We ran r²SCAN on Pd3Be (Cmcm) (remark: not checked against measurements) and found that its open Fermi surface sheets as a percentage of total Fermi surface area is 97 % and its contribution of closed electron sheets to the total Fermi surface area is 2 %.